## gas-phase reaction Ga(Me-amd) + H2O → Ga(OH) + HMe-amd, Me-amd: N,N'-dimethylacetamidinato
ωB97M-V//PBE0-D3(BJ) results
remark: not checked against measurements
Gibbs free energy change of the reaction at 298 K and 1 bar: -16 kJ mol⁻¹
Gibbs free energy change of the reaction at 500 K and 1 bar: -20 kJ mol⁻¹
Gibbs free energy change of the reaction at 700 K and 1 bar: -24 kJ mol⁻¹

## gas-phase reaction La(iPr-amd)3 + H2O → La(OH)(iPr-amd)2 + HiPr-amd, iPr-amd: N,N'-diisopropylacetamidinato
ωB97M-V//PBE0-D3(BJ) results
remark: not checked against measurements
Gibbs free energy change of the reaction at 298 K and 1 bar: 4 kJ mol⁻¹
Gibbs free energy change of the reaction at 500 K and 1 bar: -13 kJ mol⁻¹
Gibbs free energy change of the reaction at 700 K and 1 bar: -30 kJ mol⁻¹